{"compound": "amorphous gallium-zinc oxide (2:1 Ga:Zn)", "system": "O atom (bonded to 2 Ga and 1 Zn; 3.21 Å from the defect) at an O vacancy (charge 0; the missing O was bonded to 3 Ga; nearest metals Ga at 1.4 Å, Ga at 1.6 Å, Ga at 2.3 Å, Ga at 3.4 Å and Zn at 3.4 Å)", "method": "r2SCAN meta-GGA", "remark": "not checked against measurements; a learned potential made the glass; with the core hole its sign may differ", "O 1s binding energy shift without final-state effects, relative to the O average in the defect-free film [eV]": -0.17, "change in the atom's initial-state O 1s binding energy on introducing the defect [eV]": -0.16}
{"compound": "amorphous In-Ga-Zn-O (In:Ga:Zn = 2:1:1)", "system": "O atom (bonded to 1 In, 1 Ga and 1 Zn; 3.61 Å from the defect) at an O vacancy holding one H (charge +1; as H on metal; the missing O was bonded to 2 In and 2 Zn; nearest metals Zn at 1.8 Å, Zn at 2.0 Å, In at 2.3 Å, In at 2.6 Å and Ga at 3.4 Å)", "method": "r2SCAN meta-GGA", "remark": "not checked against measurements; a learned potential made the glass; without the cell's charged background, about 0.2 eV higher per unit of positive charge; with the core hole its sign may differ", "O 1s binding energy shift without final-state effects, relative to the O average in the defect-free film [eV]": -0.16, "change in the atom's initial-state O 1s binding energy on introducing the defect [eV]": -0.02}
{"compound": "amorphous Ga-Zn oxide (Ga:Zn = 1:2)", "system": "O atom (bonded to 3 Ga; 2.84 Å from the defect) at interstitial H (charge +1; as a hydroxyl; nearest metals Zn at 2.3 Å, Ga at 2.4 Å, Ga at 2.8 Å, Zn at 3.0 Å and Zn at 3.1 Å)", "method": "r2SCAN meta-GGA", "remark": "not checked against measurements; a learned potential made the glass; includes a lasting rearrangement of the glass; without the cell's charged background, about 0.2 eV higher per unit of positive charge; with the core hole its sign may differ", "O 1s binding energy shift without final-state effects, relative to the O average in the defect-free film [eV]": 0.59, "change in the atom's initial-state O 1s binding energy on introducing the defect [eV]": 0.20}
{"compound": "amorphous In-Ga-Zn-O (In:Ga:Zn = 3:1:1)", "system": "O atom (bonded to 4 In; 3.52 Å from the defect) at interstitial H (charge -1; as a hydroxyl; nearest metals In at 2.7 Å, In at 2.7 Å, In at 3.0 Å, In at 3.3 Å and In at 3.5 Å)", "method": "r2SCAN meta-GGA", "remark": "not checked against measurements; a learned potential made the glass; it may ionize in a larger cell; metals trap two of the electrons, and in HSE06 such forms are almost never as stable as charge +1; without the cell's charged background, about 0.2 eV higher per unit of positive charge; with the core hole its sign may differ", "O 1s binding energy shift without final-state effects, relative to the O average in the defect-free film [eV]": -0.17, "change in the atom's initial-state O 1s binding energy on introducing the defect [eV]": 0.09}